Crystal	Symmetry	System	Functional	Remark	Result
zinc-blende AlAs	F-43m	Sn migration by the vacancy mechanism, path: the lowest for long-range travel, on Al's site, paired with a vacancy of Al, charge -2	r²SCAN	not checked against measurements	activation barrier for hopping 1.96 eV
first transition state in the aqueous cleavage of the Hf-O bond of Hf(OH)3-OSi(OH)3 (a cluster model of a silicate of Hf) by H3PO4	-	3 further explicit waters, etchant at 1 mol/L, a path on which the metal first binds the new group; at this point: Hf-O forms	B3LYP-D4/C-PCM	-	abs(ν<sub>imag</sub>) 112 cm⁻¹
2H-MoTe2 (P63/mmc) with Hf on 4.17% of the Mo sites (5.4×10²⁰ cm⁻³)	-	bulk layered crystal, periodic array of neutral dopants, at the undoped r2SCAN+rVV10 lattice, site symmetry mm2, no spin-orbit coupling	LAK on r2SCAN+rVV10 geometries	not checked against measurements; another form is close in energy, and other methods may prefer it	shift of the lowest majority-spin component of the split CBM relative to the undoped CBM -0.281 eV; percentage spectral weight in the lowest-lying majority-spin level of the split conduction band bottom 12 %; energy shift upon doping of the second-lowest majority-spin level of the split conduction band minimum -0.014 eV; majority-spin weight of the second-lowest level split from the CBM 24 %; shift upon doping of the third-lowest split CB-edge level, spin-majority 0.051 eV; third-lowest split CB-edge level spectral weight, majority spin 52 %
a-GaZnO (Ga:Zn = 1:5)	-	nearest metal to an H on metal at an O vacancy holding two H (charge +2)	HSE06 ΔSCF on r2SCAN geometries	not checked against measurements; a learned potential made the glass; some sites include a lasting rearrangement of the glass	1-standard-deviation spread of the Ga 2p XPS chemical shift over the 4 sites at which that atom is gallium 0.15 eV
a-InGaZnO (In:Ga:Zn = 1:2:1)	-	O atom (neighbours In at 2.10 Å (which has 5 O), In at 2.14 Å (6 O), In at 2.19 Å (6 O), In at 2.23 Å (6 O)), pristine structure from quench run 5, 1 eV line broadening, absolute energy scale set by the measured peak of ZnO	r2SCAN with a full core hole	such values missed their lab check; a learned potential made the glass	onset energy of the oxygen K-edge NEXAFS spectrum at the 0.25 Mb level 531.80 eV; centroid energy of the O K-edge absorption spectrum between 528 and 548 eV 538.21 eV; energy of the 1st of 3 peaks in the oxygen K-edge X-ray absorption spectrum 533.9 eV; photon energy of O K-edge absorption peak 2 of 3 537.2 eV; energy of the 3rd of 3 peaks in the O K-edge XAS spectrum 539.4 eV
monoclinic HfO2	P21/c	La on Hf's site next to interstitial F, charge -2	r²SCAN	such values missed their lab check	initial-state O 1s core-level shift ΔE<sub>B</sub> with respect to the perfect crystal for the atom at 2.0 Å from the defect centre -1.05 eV; initial-state O 1s core-level shift ΔE<sub>B</sub> with respect to the perfect crystal for the atom at 2.1 Å from the defect centre -0.83 eV; initial-state O 1s BE shift vs. pristine bulk (one atom at 2.7 Å from the defect center, lower-valued of 2 distinct environments there) -0.63 eV; O 1s BE(defective) − BE(pristine), initial state only, single atom, higher-valued of 2 kinds of site at 2.7 Å from the defect centre -0.52 eV; initial-state O 1s BE shift vs. pristine bulk (one atom at 2.9 Å from the defect center, lower-valued of 2 distinct environments there) -0.52 eV; O 1s BE(defective) − BE(pristine), initial state only, single atom, higher-valued of 2 kinds of site at 2.9 Å from the defect centre -0.25 eV
H-covered diamond(111)	-	neutral N atom on C's site, 0.88 nm² supercell	RPBE//r2SCAN+rVV10	r2SCAN+rVV10 missed its lab check; a carrier lies partly on the slab's underside; a state is metallic, and so sensitive to the k-mesh; includes a rearrangement of the surface; may include the trapping of the dopant's carrier	segregation energy from the eighth atomic layer to the second atomic layer (negative if favourable) -0.36 eV; segregation energy from the eighth atomic layer to the third atomic layer (negative if favourable) -0.71 eV
a-InZnO (In:Zn = 5:1)	-	Zn atom (bonded to 4 O; 2.30 Å from the defect) at interstitial H (charge +1; as a hydroxyl; nearest metals Zn at 2.3 Å, In at 2.4 Å, In at 2.4 Å, In at 2.6 Å and In at 3.7 Å)	r²SCAN	such values missed their lab check; a learned potential made the glass	⁶⁷Zn NQCC (C_Q) 26.2 MHz; EFG tensor asymmetry 0.50
tetragonal rutile stannic oxide	-	zinc–tantalum complex (Zn<sub>Sn</sub>–Ta<sub>Sn</sub>), energetically preferred configuration in each charge state	HSEsol	not checked against measurements	relaxation volume in charge state 0 -0.1 Å3
sinoite (disilicon dinitride oxide)	-	fluorine–boron complex (F<sub>O</sub>–B<sub>Si</sub>), charge -1, spin 1/2, about C1 symmetry, nucleus: O with 2 Si at 1.61 to 1.63 Å, 4.08 Å from the atom with the most spin	r2SCAN on HSE06 geometries	this charge is never the stable one	oxygen-17 quadrupole coupling constant (QCC) -5.10 MHz; atomic spin population (Voronoi partitioning) 0.006 electrons
aluminum nitride (AlN)	-	hydrogen–hafnium complex (H<sub>i</sub>–Hf<sub>Al</sub>), charge -1, spin 1/2, about C1 symmetry, nucleus: Al with 4 N at 1.88 to 1.90 Å, 3.2 Å from the atom with the most spin	DD-PBE0 on HSE06 geometries	the isotropic part lacks core polarization	²⁷Al Fermi contact coupling A<sub>iso</sub> 26.8 MHz; b(²⁷Al) = (A<sub>∥</sub> − A<sub>iso</sub>)/2 1.16 MHz
bare Co(0001) substrate	-	ordered monolayer of the alkyne C8H6 (R-C≡CH → RCC* + ½ H2, R = phenyl), 3.81 molecules per square nanometre, with 2 in the computational cell	rev-vdW-DF2	this kind of calculation missed its lab check	d<sub>SAM</sub> (top uncoated-surface atom to top adsorbate atom, excl. H) 5.3 Å
gaseous SbH(NEtMe)2	-	name: bis(ethylmethylamido)hydridoantimony	r2SCAN-D4//ωB97X-D3(BJ)	not checked against measurements	vertical ionisation energy (VIE) 7.05 eV; adiabatic ionization energy (AIE) 6.84 eV
aqueous [TiCl2(OH)2(H2O)2]⁻	-	distorted octahedral, doublet	B3LYP-D4/C-PCM with no outer waters	-	harmonic wavenumber of the highest-frequency mode 3826 cm⁻¹
the aqueous cleavage of the Ge-O bond of Ge(GeH3)(OH)2-OGeH3 (a cluster model of germanium's native oxide) by OH⁻	-	3 further explicit waters, etchant at 1 mol/L, associative path	LC-ωPBE-D3(BJ)/SMD//B3LYP-D4	this method missed its lab check	relative Gibbs energy of the pre-reactive complex (25 °C, separated reactants as zero) 17.6 kJ/mol; G<sub>rel</sub> of the 1st TS (forming Ge–O bond, 25 °C, zero at separated reactants) 40.1 kJ/mol; Gibbs free energy of the intermediate (adduct) relative to the separated reactants at 25 °C 19.1 kJ/mol; ΔG(isolated reactants → transition state 2) for cleavage of the Ge–O bond at 25 °C 37.5 kJ/mol; relative free energy of the product complex (PC) at 25 °C, with the sum of the isolated reactants set to zero 7.7 kJ/mol
Mo3Al	Pm-3n	Ta on Mo's site	RPBE on r2SCAN geometries	not checked against measurements	dissolution energy of Ta with elemental bulk Ta and Mo as reference states -0.10 eV